{"formula": "m-HfO2", "case": "lutetium–carbon complex (Lu_{Hf}–C_{O}), charge +2, spin 1/2, on the O site with 3 Hf at a mean 2.08 Å, about C1 symmetry, nucleus: Hf with 6 O at 2.03 to 2.28 Å and 1 C at 2.50 Å, 2.5 Å from the atom with the most spin", "xc": "DD-PBE0 on HSE06 geometries", "remark": "the isotropic part lacks core polarization", "Hf-177 isotropic HFCC [MHz]": 63.6, "¹⁷⁷Hf dipolar HFC A_dip (A∥ = A_iso + 2A_dip) [MHz]": 6.64}
{"formula": "2H-AlN", "case": "hydrogen–zinc complex (H_{i}–Zn_{Al}), charge +1, spin 1/2, about Cs symmetry, nucleus: Al with 4 N at 1.86 to 1.94 Å, 1.94 Å from the atom with the most spin", "xc": "DD-PBE0 on HSE06 geometries", "remark": "the isotropic part lacks core polarization", "a_iso(²⁷Al) [MHz]": -20.7, "²⁷Al anisotropic hyperfine constant b (A∥ = a + 2b) [MHz]": 1.21}
{"formula": "TS2 of the aqueous SiH3-GeH3 + H2O reaction assisted by H3PO4 (Si–Ge cleavage, cluster model of SiGe)", "case": "3 further explicit waters, etchant at 1 mol/L, direct path with no adduct; at this point: 2 H transfers", "xc": "B3LYP-D4/C-PCM", "internuclear distance of the scissile Si–Ge bond to the leaving group [angstrom]": 4.156, "imaginary frequency magnitude [cm-1]": 865}
{"formula": "gallium dangling bond back-bonded to three nitrogen atoms near the interface of Al2O3 with the (0001) surface of Al0.25Ga0.75N", "case": "0.9 Å into the Al0.25Ga0.75N from interface 1, the Ga face, (0001), of Al0.25Ga0.75N against Al2O3, total charge 0, reaction: among the atoms of Ga-F + H2O, a step that breaks Ga-F, O-Al, Al-F and O-H and forms O-H, Al-O and Al-F", "xc": "HSE06 + transition-state theory with a kT/h prefactor", "remark": "one path at one site in one model; a more direct path may be much lower; not checked against measurements", "log10 of the backward rate constant in s⁻¹, including ZPE correction, at 125 °C": -0.3, "log10 of the backward rate constant in s⁻¹, including ZPE correction, at 400 °C": 5.3}